At the DFT-PBEsol level, the (100) face of ordered In₀.₆Ga₀.₄As (Imm2) (6.3 Å thick film) shows a CBM depth below vacuum of 4.62 eV.